compound  symmetry  system  method  largest long-lived d-shell local moment in the paramagnetic state [μ_B]  maximum instantaneous local moment of a d shell [μ_B]  mass enhancement factor
FeCoSn4 intermetallic  I422, tetragonal  (100)-oriented surface, thickness t = 6.3 Å  PBEsol+DMFT  1.335  2.024  2.356
Y4Ru2Ag intermetallic  -  (0001)-oriented slab, film thickness ~8 Å, plane indexed on the ordered lattice, Gd replacing the outermost Y atoms  PBEsol+DMFT  0.015  1.460  1.038